Within r²SCAN, Mg3 O4 Zn1 (space group Pmmm, #47) is found to have an atomic volume of 9.4 A^3/atom.
Within r²SCAN+rVV10, Ca1 Sb1 Zr1 (space group I4/mmm, #139) is found to have an elastic shear modulus of 36 GPa and an elastic modulus (E) of 89 GPa.
Within r²SCAN, the (20-1) surface of Li7BiS2 (space group C2/m) is found to have a surface energy of 0.47 J/m2.
the Ba2 O6 Ta1 Ti1 (1 0 0) surface (space group Fm-3m, #225) was studied in r²SCAN, where its surface energy equals 1.22 J/m2.